First-principles data

| Compound | Space group | Method | Electron DOS effective mass (G0W0) [m₀] |
|---|---|---|---|
| orthorhombic Sr2Ge | Pnma | G0W0 from r²SCAN, with spin-orbit coupling where it matters, at 300 K | 0.37 |